First-principles data

Ru2AlGe (Pmma)
functional: DFT (r2SCAN)
absorption of a small sphere in water (400 to 700 nm): 11 μm²/μm³
absorption of a small sphere in water (700 to 1350 nm): 14 μm²/μm³

VCr2Mn (Immm, #71)
functional: DFT (r2SCAN)
absorption of a small sphere in water (400 to 700 nm): 9.2 μm²/μm³
absorption of a small sphere in water (700 to 1350 nm): 3.1 μm²/μm³

Ga5Bi (Cmmm)
functional: DFT (r2SCAN)
absorption of a small sphere in water (400 to 700 nm): 5.5 μm²/μm³
absorption of a small sphere in water (700 to 1350 nm): 1.1 μm²/μm³

TaPd6Au5 (Cmmm, #65)
functional: DFT (r2SCAN)
absorption of a small sphere in water (400 to 700 nm): 12 μm²/μm³
absorption of a small sphere in water (700 to 1350 nm): 3.9 μm²/μm³